Calculated properties

| Compound | Symmetry | Case | Theory | Remark | Result |
|---|---|---|---|---|---|
| Nd(0001) on top of WC(11-20) | - | - | r²SCAN+rVV10 | - | work of interfacial separation 3.51 J m-2; minimum distance across the interface d_min 2.38 Å; contact potential -1.47 eV |
| ZnCr2O4(100) on top of GaAs(100) | - | - | r²SCAN+rVV10 | - | minimum distance across the interface d_min 1.92 Å |
| Pd2Si(11-21)/Mg2PN3(100) stack | - | - | r²SCAN+rVV10 with HSE06 band edges | this method failed a lab check: a barrier's change between two metals on one substrate | electron Schottky barrier 3.55 eV; hole Schottky barrier 1.60 eV |
| Cr in Ni at 550 K | - | - | DFT-r2SCAN | - | free energy change per solute atom on segregation from the bulk to grain boundaries -0.167 eV; solute segregation energy at the strongest trapping site -0.209 eV; excess volume per solute atom 2.39 Å3 |
| KNO3(11-20) deposited on BaSe(100) | - | - | r²SCAN+rVV10 with HSE06 band edges | - | band offset VBM(KNO3) − VBM(BaSe) -3.12 eV; band offset CBM(KNO3) − CBM(BaSe) -0.732 eV |
| I4/mmm WSi2(101) on F-43m AlSb(110) | - | - | r²SCAN+rVV10 | this method failed a lab check: work of separation | work of interfacial separation 1.45 J m-2 |
| a-Si0.9Al0.1O1.95 deposited on GaN | - | - | r²SCAN with hybrid band edges | a learned potential made the glass; this method failed a lab check: barrier for electrons | conduction band offset (CBO, barrier for electrons) 4.37 eV |
| ZrTe3(10-1) on top of MoN(10-11), coincidence cell 3 | - | - | r²SCAN+rVV10 | - | work of interfacial separation 1.70 J m-2; minimum distance across the interface d_min 2.69 Å; contact potential 0.778 eV |
| MoSeTe on Mo0.75W0.25S2 | - | - | r²SCAN+rVV10 | - | interlayer adhesion energy 17.7 meV Å⁻²; interlayer separation 3.66 Å; interlayer dipole step -0.110 eV |
| CuInO2(11-20) deposited on AlAs(100) | - | - | r²SCAN+rVV10 with HSE06 band edges | - | band offset VBM(CuInO2) − VBM(AlAs) -0.706 eV; band offset CBM(CuInO2) − CBM(AlAs) -0.999 eV |
| Fm-3m HfN(100) on F-43m GaSb(110) | - | - | r²SCAN+rVV10 with HSE06 band edges | this method failed a lab check: a barrier's change between two metals on one substrate | electron Schottky barrier 0.783 eV; hole Schottky barrier -0.169 eV |
| P21/c Ca3WO6(010) on I-42d CuGaSe2(110) | - | - | r²SCAN+rVV10 | - | work of interfacial separation 1.07 J m-2; minimum distance across the interface d_min 1.85 Å; dipole potential step across the interface -1.25 eV |
| AgAlTe2(101) deposited on Si(110) | - | - | r²SCAN+rVV10 with HSE06 band edges | - | band offset VBM(AgAlTe2) − VBM(Si) 0.146 eV; band offset CBM(AgAlTe2) − CBM(Si) 0.992 eV |
| NiGa/AlGaAs2(001) Schottky contact | - | - | r²SCAN with HSE06 band edges | this method failed a lab check: a barrier's change between two contacts on one III–V crystal; this method failed a lab check: a barrier's change between two nitrides or other such compounds on Si or Ge | electron Schottky barrier 1.03 eV; hole Schottky barrier 0.705 eV |
| CdGeAs2(110) deposited on Rb2SnCl6(110) | - | - | r²SCAN+rVV10 with HSE06 band edges | - | band offset VBM(CdGeAs2) − VBM(Rb2SnCl6) 3.29 eV; band offset CBM(CdGeAs2) − CBM(Rb2SnCl6) -0.0353 eV |
| K(110) on top of Y2O3(110) | - | - | r²SCAN+rVV10 | this method failed a lab check: work of separation | work of interfacial separation 0.574 J m-2 |
| YOBr on WSTe | - | - | r²SCAN+rVV10 with HSE06 band edges | - | band offset CBM(YOBr) − CBM(WSTe) 0.778 eV |
| TiCrC2 | P63/mmc | (10-10) surface | DFT-r2SCAN | - | electron work function 4.23 eV |
| MoSi2(001) on top of Mg3P2(110) | - | - | r²SCAN+rVV10 | - | minimum distance across the interface d_min 2.27 Å; dipole potential step across the interface 0.926 eV |
| K3OI(110) deposited on hexagonal CdSe(11-20) | - | - | r²SCAN+rVV10 with HSE06 band edges | - | band offset VBM(K3OI) − VBM(CdSe) 1.18 eV; band offset CBM(K3OI) − CBM(CdSe) 2.08 eV |
| P-4m2 AlGaAs2(100) [zincblende (110)] on Fd-3m Si(100) | - | - | r²SCAN+rVV10 | - | minimum distance across the interface d_min 2.31 Å |
| bilayer with ZrSeS on top of HfS2 | - | - | HSE06 with r²SCAN's spin-orbit shift | - | calculated band gap Eg of HfS2 2.01 eV; calculated band gap Eg of ZrSeS 1.38 eV |
| P4/mmm TiAlN2(110) [rock salt (100)] on Pnma YF3(010) | - | - | r²SCAN+rVV10 | this method failed a lab check: work of separation | work of interfacial separation 0.658 J m-2 |
| P-6m2 WC(10-10) on Fdd2 PdF4(010) | - | - | r²SCAN+rVV10 | this method failed a lab check: work of separation | work of interfacial separation 2.56 J m-2 |